Computed values

Calculations on Ag2SiO3 (silver metasilicate) (space group No. 36) with hybrid DFT (HSE06) yield a calculated Eg of 1.73 eV.
With DFT (r2SCAN), we obtain for CsHf3Bi4Sb (space group No. 47) a calculated Eg of 0.00 eV.
Calculations on NaCa2SbO (space group No. 123) with hybrid DFT (HSE06) yield a calculated Eg of 1.32 eV.
With G0W0 with spin-orbit coupling, we obtain for TeS2 (tellurium disulfide) (space group No. 164) a calculated Eg of 0.44 eV.